Within r2SCAN, Sn2AuAg4In5 [Cm] (remark: doubtful: the cell and its end members may not have kept one structure) is found to have an enthalpy of mixing ΔH_mix from the Cm end members Au3Ag4In5 and Sn3Ag4In5 of 25.81 meV per atom.